We ran r2SCAN on SrMg6In6 (Immm) and found that its reflectance dip wavelength is 740 nm and its minimum reflectance of the dip is 71 %.

We ran r2SCAN shifted to the HSE06 gap on Cl3O6Pr3W (P63/m) and found that its RI (long-wavelength limit) is 2.09, its high-frequency dielectric constant is 4.36, its index of refraction n for 589 nm light is 2.13, its long-wavelength refractive-index anisotropy is 0.083, its Δn at 589 nm is 0.094 and its Abbe coefficient is 35.

We ran r2SCAN on PtAlO2 (R-3m) and found that its O quadrupolar coupling magnitude is 4.25 MHz and its highest-frequency O NQR line is 1.28 MHz.

When C9H13NO2S (P21) is calculated with r2SCAN+rVV10, the valence-band hole effective mass at an angle of 3° to a is 10 m0, the effective mass of holes in the b direction is 11 m0 and the hole mass 3° off the ab-plane normal is 34 m0.